{"compound": "Ga4Bi3As", "space_group": "No. 121", "method": "r²SCAN", "remark": "with spin-orbit coupling", "energy relative to competing phases [meV per atom]": 33}
{"compound": "Sr4Au2BiSb", "space_group": "No. 123", "method": "r2SCAN+rVV10", "remark": "with spin-orbit coupling", "energy relative to competing phases [meV per atom]": 31}
{"compound": "K3Tc4O12", "space_group": "No. 123", "method": "r2SCAN+rVV10", "energy relative to competing phases [meV per atom]": 60, "energy of cohesion [eV atom⁻¹]": 5.12, "density of states at the Fermi level [per eV per atom]": 0.40}
{"compound": "LiAgSe", "space_group": "No. 166", "method": "r2SCAN+D4", "energy relative to competing phases [meV per atom]": 45, "density of states at the Fermi level [per eV per atom]": 0.00}
{"compound": "Cu3NiPd2O6", "space_group": "No. 53", "method": "r²SCAN", "energy relative to competing phases [meV per atom]": 17}
{"compound": "Ti4Ag9C3", "space_group": "No. 164", "method": "r²SCAN", "energy relative to competing phases [meV per atom]": 34, "density of states at the Fermi level [per eV per atom]": 0.30}
{"compound": "In3O2", "space_group": "No. 166", "method": "r²SCAN", "energy relative to competing phases [meV per atom]": 44}
{"compound": "CaHg3BrF", "space_group": "P4/nmm", "method": "r²SCAN", "remark": "with spin-orbit coupling", "energy relative to competing phases [meV per atom]": 47}
{"compound": "TbScSe2", "space_group": "No. 12", "method": "r²SCAN", "energy relative to competing phases [meV per atom]": 28, "density of states at the Fermi level [per eV per atom]": 0.56}
{"compound": "HfSnS4", "space_group": "No. 164", "method": "HSE06+D3", "energy relative to competing phases [meV per atom]": 0}
{"compound": "ordered CdAs0.5P0.5", "space_group": "No. 14", "method": "r2SCAN+rVV10", "energy relative to competing phases [meV per atom]": 26}
{"compound": "potassium zirconate", "space_group": "No. 193", "method": "HSE06+D3", "energy relative to competing phases [meV per atom]": -62}